First-principles data

Q: What does DFT-r2SCAN give for RhPt₅Ge₂ in P2₁/m?
A: The calculated band gap is 0.00 eV.

Task: estimate the DFT-HSE06 result for KCu₂PO₄ in I4/mcm.
Answer: calculated band gap 3.56 eV

Q: What does DFT-r2SCAN give for Ti4GeO10 in I41/a?
A: The formation energy is -3.00 eV per atom.

Q: What does RPBE give for the (001) surface of Ti5Os2O2 in I4/mmm (slab: large)?
A: The adsorption energy of H by RPBE is 0.24 eV.